Simulation summary

Compound	Case	Method	Remark	¹⁷O quadrupolar coupling constant C_Q [MHz]
amorphous In-Ga-Zn-O (In:Ga:Zn = 1:3:2)	O atom (bonded to 1 In, 1 Ga and 1 Zn; 2.52 Å from the defect) at an O vacancy with one H 2.5 Å away (charge -1; as H on metal; the missing O was bonded to 2 In, 1 Ga and 1 Zn; the metals nearest to the vacant site are In at 1.8 Å, In at 1.9 Å, Ga at 2.3 Å, Zn at 2.5 Å and Zn at 3.7 Å)	HSE06 on r2SCAN geometries	such values missed their lab check; a learned potential made the glass; metals trap two of the electrons, and in HSE06 such forms are almost never as stable as charge +1	5.67
amorphous In-Ga-Zn-O (In:Ga:Zn = 1:4:1)	O atom (bonded to 1 In and 2 Ga at 1.82 to 2.03 Å), defect-free, melt-quenched sample 3	LAK on r2SCAN geometries	such values missed their lab check; a learned potential made the glass	4.80